vdW-DF predicts that HfO2 (Pa-3) has a mean electron effective mass of 0.67 m_e.
DFT (PBEsol) predicts that the strontium manganese tungsten oxide Sr2MnWO6 (P2_1/c) ((100) plane strained biaxially by +2.4%) (remark: not the ground state; doubtful: the gap is so narrow that the bands may be inverted) has a mean electron effective mass of 0.75 m_e.
DFT (PBEsol) predicts that the lithium thallium niobium oxide Li2TlNbO4 (I-42m) has a mean electron effective mass of 0.58 m_e.
vdW-DF2 predicts that Be2Sn2P3Sb (C2) (remark: doubtful) has a mean electron effective mass of 0.34 m_e.
DFT (PBEsol) gives Cs2ScAlF4Cl4 (I4/mmm) (remark: doubtful) a mean electron effective mass of 5.28 m_e.
r2SCAN meta-GGA predicts that Li2HgGeTe2S2 (C2) has a mean electron effective mass of 0.57 m_e.
TASK predicts that La2Se2HF (P-6m2) has a mean electron effective mass of 0.51 m_e.
mTASK predicts that the tungsten molybdenum oxide WMoO6 (R3m) has a mean electron effective mass of 0.86 m_e.
r2SCAN+rVV10 predicts that HfPtS4 (P1) has a mean electron effective mass of 0.78 m_e.
vdW-DF-C09 predicts that intermetallic LiVRhTl (F-43m) (in the LiTaRhTl lattice) has a mean electron effective mass of 0.59 m_e.
HLE17 gives ZrP2O6H2 (P-3m1) ((0001) plane strained biaxially by -0.8%) (remark: doubtful) a mean electron effective mass of 1.61 m_e.
HSE06+D3 gives Ga5Al3Se7S (P3m1) (P = 2 GPa) a mean electron effective mass of 0.52 m_e.
DFT (PBEsol) gives the sodium thorium antimonide Na2ThSb2 (P-3m1) (shear strain of +1.5% between the [1-100] and [11-20] directions) (remark: doubtful) a mean electron effective mass of 0.50 m_e.
DFT (PBEsol) gives the potassium vanadium chloride KVCl6 (F-43m) (+2% strain along [111], no Poisson relaxation) (remark: doubtful) a mean electron effective mass of 1.62 m_e.
DFT (PBEsol) predicts that the barium lithium antimonide BaLi4Sb2 (R-3m) has a mean electron effective mass of 0.37 m_e.
rVV10 gives C6H8B2Te4 (P-1) (P = 0.5 GPa) a mean electron effective mass of 1.01 m_e.